Calculated properties

Crystal; Space group; Functional; Remark; ΔE (vs. I4̄m2 phase) [meV atom⁻¹]
ordered Sn₀.₅Ge₀.₅; F4̄3m, #216; PBE+D3(BJ); doubtful: it includes the strain energy of another functional's geometry; -63.48
SiGa; P6₃/mmc, #194; r2SCAN; doubtful: it includes the strain energy of another functional's geometry; 52.67
wurtzite SiGe; P63mc; LDA; -; -266.4
SiIn; Fm3̄m, #225; LDA; doubtful: it includes the strain energy of another functional's geometry; 4.15